PBE gives a neutral interstitial F atom in rhombohedral FeBiO3 (30-atom supercell) a max. displacement of host atoms of 0.540 Å.